Computed values

Calculations on TiNbMo2 [C2/m] with DFT (PBEsol) yield a mean distance from the Ti site to its 8 nearest neighbours of 2.741 Å.